DFT results

compound & symmetry & system & functional & remark & result \\
\hline
molybdenum monophosphide & P-6m2 & unsupported 0.56-nm-thick nanosheet with (10-10) faces, made, 4 atomic layers thick, inequivalent surfaces, P termination on top, current in the [1-210] direction at 300 K & PBEsol on rescaled r²SCAN geometries & not checked against measurements & ballistic conductance per unit width G/W 3.90 G₀/nm; area-specific ballistic conductance G$_{bal}$/A 0.544 ×10¹⁵ S/m²; ballistic conductance per unit area relative to bulk 0.866; ratio of electrical conductivity to that of the bulk for a common constant relaxation time 0.553 \\
IrAl & Pm-3m & freestanding [110]-oriented nanowire, 0.8 nm in diameter,, 16 atoms/cell, cell formula Al$_8$Ir$_8$, 300 K, I ∥ wire axis & PBEsol + non-self-consistent spin-orbit coupling on rescaled r²SCAN geometries & not checked against measurements & ballistic Landauer conductance at μ − E$_F$ = -0.2 eV 4.21 G₀; ballistic Landauer conductance at μ − E$_F$ = -0.1 eV 3.98 G₀; ballistic Landauer conductance at μ − E$_F$ = +0.1 eV 3.68 G₀; ballistic Landauer conductance at μ − E$_F$ = +0.2 eV 4.98 G₀ \\
amorphous Al2O3 with 7.2 OH per nm² & - & inhibitor layer of iodoethane (bound by EtI + H* → C2H5* + HI), 1.11 nm² cell, 0.9 molecules per nm² & r²SCAN+rVV10 & one patch of a glass that a learned potential made; the slab has a lower form & ⟨d(C–O)⟩ for bonds to the surface 1.44 Å; mean Bader charge of the largest adsorbed fragment of a molecule 0.60 e; dipole moment change per cell with respect to the uninhibited surface (positive end outward = positive) 0.06 e Å \\
Al(MeCp)Cl adsorbed on Al/Sc-terminated Al3Sc(111) & - & - & rev-vdW-DF2 & - & Al-Cl bond length of the adsorbed species 2.27 Å \\
m-hafnium(IV) oxide & - & interstitial Ta ($\mathrm{Ta_{i}}$), charge +2, spin 1/2, about C1 symmetry, nucleus: Ta with 7 O at 2.07 to 2.39 Å and 2 Hf at 2.54 to 2.76 Å, part of the defect and with the most spin & HSE06 & transition-metal guests' couplings missed their lab check; much of the isotropic part may be the PAW potential's error; the PAW potential made test molecules' isotropic parts too large; the orbital term is left out, and may be large; the isotropic part lacks core polarization; in a test radical the isotropic part was over 25% off the all-electron value & isotropic hyperfine coupling constant of ¹⁸¹Ta 203 MHz \\
Mo at the Σ11 (113)[1-10] symmetric tilt grain boundary in fcc Ir & - & substituting for Ir, 8.16 solute atoms per nm² & PBEsol + Landauer transport & the same calculation in r2SCAN missed its lab check on pure metals' clean boundaries; the solute hardly binds there; the solute's site lies off the boundary plane; may not be converged & segregation-induced change in GB specific resistance 0.422 fΩ m²; areal resistance 0.701 fΩ m²; average probability of electron reflection 58.9 %; G/A (Landauer) 0.8412 ×10¹⁵ S/m² \\
layered hexagonal Al$_{0.67}$Sc$_{0.33}$N doped with 16.7 cat% B, held flat & - & epitaxially strained to the (0001) plane of the wurtzite phase at 0% biaxial strain, single Al$_{24}$Sc$_{16}$B$_8$N$_{48}$ SQS & r2SCAN & not checked against measurements & unit-cell edge length a 3.221 Å; unit-cell dimension along the c axis 4.762 Å \\
Al$_3$Y with an amorphous structure & - & melted and then quenched & PBEsol & a learned potential made the glass & mass density ρ 3.51 g/cm^3; volume change from the P63/mmc crystal with as many atoms (uncertain by 0.5 points or more) 4.8 % \\
SiCl4 adsorbed on Si-terminated tetragonal MoSi2(112) & - & - & rev-vdW-DF2 & - & adsorption-induced change in zero-point energy 0.02 eV; net Bader charge of the adsorbate -0.04 e; ΔΦ (after minus before adsorption) at one adsorbate per 1.24 nm² -0.09 eV; highest-frequency harmonic mode of the adsorbate 594 cm⁻¹ \\
monoclinic HfO$_2$(001) slab confined between the (001) faces of two Ti$_3$AlC electrodes & - & Al atom (bonded to 7 Ti at 2.80 to 3.05 Å and 1 Hf at 3.36 Å; in the electrode's outer plane) in a stack & r²SCAN ΔSCF & atoms' shifts narrowly missed their lab check; one small model of the interface; the stack's own moments are left out; the frozen core made Al's shifts 12% off in test molecules & ΔBE (Al 2p, vs. electrode-interior mean) 0.13 eV \\
LuIr$_3$B$_2$ & P6/mmm & crystal structure from r2SCAN & r²SCAN + SOC & - & G/A (ballistic) across (0001) 0.631 ×10¹⁵ S/m²; G/A (ballistic) across (10-10) 0.319 ×10¹⁵ S/m²; G/A (ballistic) across (11-20) 0.319 ×10¹⁵ S/m²; G/A (ballistic) across (10-11) 0.572 ×10¹⁵ S/m² \\
bare TiN(100) & - & reaction Zr(NMe2)4 → C8H23N4Zr* + H* (by C-H scission, with the H going to the surface's N; Zr(NMe2)4 = tetrakis(dimethylamido)zirconium), 1.16 nm² cell & RPBE//r²SCAN+rVV10 & not checked against measurements & ΔE$_r$ for forming the adsorbed products from the non-interacting reactants 1.91 eV \\
clean tungsten (110) surface & - & reaction MoOF4 → MoF4* + O* at a full inhibitor layer of acetylacetone (enol) (bound by Hacac → C5H7O2* + ½ H2; 2.7 per nm²), less one molecule per cell,, cell footprint 1.48 nm², gas pressure set to 10 Pa & transition-state theory on rev-vdW-DF2//r²SCAN+rVV10 & not checked against measurements; its electronic state is in doubt; with estimated vibrations & log10 of the net rate per site in s⁻¹ at 250 °C, for this reaction in the absence of competing ones 4.2; log10 of the net rate per site in s⁻¹ at 400 °C, for this reaction in the absence of competing ones 4.0; log10 of the net rate per site in s⁻¹ at 550 °C, for this reaction in the absence of competing ones 3.6 \\
gas-phase reaction NH3 + Si(OH)(OSiH3)3 → H2O + Si(NH2)(OSiH3)3 & - & second reactant: a molecular model of a lone silanol; surface modeled: silica & r²SCAN-D4//ωB97X-D3(BJ) & not checked against measurements & ΔH of reaction at 298 K 45.5 kJ/mol \\
B3 aluminum monophosphide & - & V_Al, q = -3, without phonon-carrier scattering & PBEsol (partly with r²SCAN force constants) + T-matrix and Boltzmann transport & the same calculation in r2SCAN missed its lab check on dopants that give free carriers; the defect's scattering is probably a little low; the change in the bonds probably reaches beyond the atoms calculated; a lower structure may have been missed; this charge state may not be the stable one & defect concentration for a 10% reduction in lattice thermal conductivity at room temperature 4.3e+18 per cm³; defect concentration for a 50% reduction in lattice thermal conductivity at room temperature 6.7e+19 per cm³ \\
amorphous gallium zinc oxide (Ga:Zn = 1:2 in atomic ratio) with interstitial fluorine & - & site where it relaxes to a fluoride ion in the -1 charge state, d(F–Ga) = 1.95 Å, d(F–Zn) = 2.09, 2.41 Å, E$_F$ = E$_C$, μ_F = ½E(F$_2$) & r2SCAN & a learned potential made the glass; not checked against measurements; one site in one model & E^f (q = -1) -3.66 eV \\
anatase TiO2 with 1 Hf for Ti in 8 formula units & - & (101) film at +2% biaxial strain, space group P1, the ideal anatase cell's axes & PBEsol & not checked against measurements; includes local shifts around the defects & average a-axis polar displacement of titanium atoms 0.004 Å; mean Ti polar displacement along the b axis 0.012 Å; average polar shift of Ti in the c direction 0.002 Å \\
monoclinic HfO2(010) between TiN(001) electrodes with 3.7 more O per nm² & - & Hf atom (bonded to 6 O at 1.98 to 2.40 Å; 3.4 Å into the monoclinic HfO2(010) from the electrode's outer plane) in a stack & PBEsol ΔSCF on r²SCAN geometries & atoms' shifts narrowly missed their lab check; one small model of the interface; the oxide's binding energies are probably too high & E$_B$^F(Hf 4f, solid) − E$_B$^V(Hf 4f, HfF$_4$ gas) -8.73 eV \\
θ-TaN(0001), with a full layer of NH in the places of the next N & - & reaction N-H* + HfCl4 → N-HfCl3* + HCl (first ligand exchange), periodic surface cell, 0.89 nm² & rev-vdW-DF2//r²SCAN+rVV10 & not checked against measurements; its electronic state is in doubt & adsorption energy before reaction (negative if bound) -1.11 eV; reaction energy with both reactants and products at infinite separation -0.79 eV; pre-desorption reaction energy, from separated reactants to adsorbed products -1.22 eV; energy required to desorb the gaseous product 0.43 eV \\
clean copper (111) surface & - & inhibitor layer of 2,2,6,6-tetramethyl-3,5-heptanedione (enol) (bound by Hthd → C11H19O2* + ½ H2), simulation cell cross-section 1.48 nm² & r²SCAN+rVV10 & this method missed its lab check on layers' densities and losses & saturation coverage θ$_{sat}$ (filled until no sites remain or further molecules gain over 0.5 eV less than the first) 1.3 molecules per nm² \\
Si in place of C close to the boundary between the SiO$_2$ film and the 4H-SiC(11-20) substrate & - & 4-fold Si-coordinated site in 4H-SiC, 2.0 Å away from interface 2 & HISS & one site in one model; a metastable level in HSE06; the same calculation in HSE06 missed its lab check & Fermi level above the 4H-SiC VBM at which charge states +1 and 0 have equal formation energy 0.85 eV \\
beta-trisilicon tetranitride & - & C–vacancy complex (CSi–VN), charge +1, Cs symmetry, local vibrational mode: the 2nd highest of 2 & r2SCAN & - & fractional contribution of the defect's carbon atom to the kinetic energy of the mode 0.61; proportion of the vibrational mode's kinetic energy carried by an N neighbour 1.40 Å away from the C of the defect (greater share of 2 such neighbours) 0.10; mode kinetic energy fraction on N at 1.40 Å from the defect C atom (lower value of 2 such neighbors) 0.10; fractional contribution to the kinetic energy of the mode from one nitrogen atom located 1.38 Å from the defect carbon 0.04; angle of the mode eigenvector to the crystallographic c axis at the defect's carbon atom 1 degrees \\
Si$_{0.5}$Ge$_{0.5}$(100) with Si–OH and Ge–H on every dimer, alternating between the two sides of the row & - & etch step (*Ge)(*GeH)(*Si)Si(OH) + H2O(g) → (*Ge)(*GeH)Si(OH)2 + *SiH (H2O breaking the Si-Si back bond), attack on the 2.36 Å bond of Si, initial distances to O, Si, Ge and Ge of 1.66, 2.36, 2.40 and 2.47 Å respectively, 1.22 nm² slab cell & HSE06-D3(BJ)//r²SCAN+rVV10 & its k-points omit Γ, so the gap may be too wide; one random arrangement of the alloy & theoretical HOMO–LUMO gap of the thin slab before the step, including surface states 1.89 eV; vacuum-aligned HOMO level of the starting slab -4.99 eV; position of the slab's lowest empty level prior to reaction, with the vacuum level set to zero -3.10 eV; theoretical E$_{gap}$ (thin slab, incl. surface states, TS) 1.71 eV; theoretical HOMO–LUMO gap of the thin slab with the reaction products adsorbed, including surface states 2.05 eV \\
elementary step Hf(NH)I$_2$* → Hf(NH)I* + I* at the Hf/N-terminated (100) surface of HfN & - & - & rev-vdW-DF2 & this method puts whole depositions too far uphill; the program warned about an electronic state & reaction energy with each species adsorbed separately -0.03 eV \\
ordered Hf$_{0.5}$Zr$_{0.5}$O$_2$ & Pc & oxygen divacancy (VO–VO), polar orthorhombic phase, Hf and Zr in alternate (001) planes, charge -1, spin 1/2, on the O site with 2 Hf and 2 Zr at a mean 2.19 Å and the O site with 2 Hf and 2 Zr at a mean 2.19 Å, about C1 symmetry, nucleus: Hf with 7 O at 2.04 to 2.26 Å, 3.5 Å from the atom with the most spin & r²SCAN on HSE06 geometries & this charge is never the stable one & net unpaired spin inside the atomic Voronoi polyhedron 0.011 electrons \\
(111)-oriented bixbyite Y$_2$O$_3$ hydroxylated to 3.1 bridging OH per nm² and then covered with 0.5 adsorbed HF per nm² & - & removal of one surface atom as H2O(g), 1.94 nm^2 surface supercell & rev-vdW-DF2//r²SCAN+rVV10 & not checked against measurements; an upper bound & removal energy at the easiest site found, with any ligands taken from the surface 2.01 eV \\
amorphous HfAl$_2$O$_5$ network & - & reaction Hf-O + H2O → Hf-OH + H-O of one molecule with one Hf-O bond, at one 2.23 Å bond picked as typical, with the attacked Hf bonded to 5 O, and the leaving O to 1 Al and 2 Hf at angles of 100° and 140° to the bond, before the molecule comes & r²SCAN+rVV10 & a learned potential made the glass & Bader atomic charge Q of the attacked hafnium centre 2.63 e; atoms-in-molecules (AIM) net charge of the leaving oxygen -1.48 e \\
heavily chlorine-doped SnO$_2$ (P42/mnm) with 1.56% oxygen-site substitution (8.6×10²⁰ cm⁻³) & - & neutral dopants in a periodic supercell, undoped r2SCAN lattice parameters, C$_{2v}$ site symmetry, without SOC & HSE06 on r²SCAN geometries & not checked against measurements; another form is close in energy, and other methods may prefer it & energy shift of the top of the valence band on doping, with the cores of the host atoms lined up -0.018 eV; Bloch spectral weight of the VB edge 96 %; Cl character at the top of the valence band 0.8 %; doping-induced conduction band edge shift (aligned at the host cores) -0.102 eV; CBM spectral weight 99 %; chlorine character of the conduction band edge 0.8 % \\
aqueous cleavage of the Si-O bond of SiF2-O in the ring SiF2O(SiH2O)4 (a cluster model of SiO2) by acid hydrolysis with H3O⁺ & - & microsolvated by 3 extra waters, 1 mol/L etchant, associative route & ωB97M-V/C-PCM//B3LYP-D4 & this method missed its lab check; the change with temperature is unreliable; probably too high, as the hydronium must stay beside the bond & log10 k (Eyring, per bond, k in s⁻¹, 80 °C, 1 M etchant) -2.5; log10 k (Eyring, per bond, k in s⁻¹, 160 °C, 1 M etchant) -1.7 \\
Si(110) covered with hydrogen except at the reacting site & - & band of the antisymmetric Si-Cl stretch of Cl bonded to Si (one mode per cell) at the reacting site after the step SiH2Cl2(g) → SiHCl2* + H* (at two bonded surface atoms (bare Si and bare Si)), supercell cross-section 1.3 nm² & rev-vdW-DF2 & the product may have lower forms & mean internuclear distance r of the bonds taking part in the stretch 2.076 Å \\
amorphous phase of In-Ga-Zn-O with 2:1:1 cation stoichiometry & - & O atom (bonded to 1 In, 1 Ga and 2 Zn; 3.35 Å from the defect) at an O vacancy holding two H (charge +2; as one H on metal and a hydroxyl; the missing O was bonded to 1 In, 1 Ga and 1 Zn; nearest metals Ga at 1.8 Å, Zn at 2.1 Å, In at 2.1 Å, Ga at 3.0 Å and Zn at 3.6 Å) & r2SCAN & such values missed their lab check; a learned potential made the glass; includes a lasting rearrangement of the glass & NQCC C_Q for ¹⁷O 1.70 MHz; quadrupolar asymmetry parameter η$_Q$ 0.65 \\
amorphous phase of In-Ga-Zn-O with 4:1:1 cation stoichiometry & - & O atom (bonded to 3 In and 1 Zn; 2.60 Å from the defect) at an O vacancy holding two H (charge +2; as one H on metal and a hydroxyl; the missing O was bonded to 3 In and 1 Zn; nearest metals Zn at 1.9 Å, In at 2.1 Å, In at 2.2 Å, In at 2.4 Å and In at 3.6 Å) & HSE06 on r²SCAN geometries & such values missed their lab check; a learned potential made the glass & NQCC C_Q for ¹⁷O 4.59 MHz \\